We ran HSE12s on V5Cr3(1 1 0) surface [#123] (d_slab = 8.2 Å) and found that its density of states within about 0.2 eV of the Fermi level is 0.668 states/eV per atom.
We ran HSE06 on SrNi3Ge2(10-10) surface [#194] (d_slab = 10.4 Å) and found that its density of states within about 0.2 eV of the Fermi level is 0.465 states/eV per atom.